First-principles data

PBEsol on r2SCAN geometries predicts that the recoil ejection of Cl from the surface of monoclinic HfO₂(-111), OH-terminated with 2.3 terminal and 2.3 bridging groups per nm², to which 0.8 HCl per nm² were added (kick along the outward normal to the Cl atom, which has 1 Cl-Hf bond to the surface and is outermost, 1.31 nm² cell at 0 K) (remark: not checked against measurements) has a rigid dissociation energy for loss of neutral Cl (no atoms relaxed) of 5.61 eV.
r²SCAN predicts that the recoil ejection of SiI from the surface of Si(100)-(2×1), with one H on each dimer atom, then modified (H replaced by I: 5.1 per nm²) (kick along the outward normal to the group SiI as a whole, which has 3 Si-Si bonds to the surface and whose Si lies 2.35 Å below the highest atom, 1.18 nm² cell at 0 K) (remark: this method missed its lab check on differences between elements' cohesive energies) has a rigid separation energy of neutral SiI from the surface (no atoms relaxed) of 6.10 eV.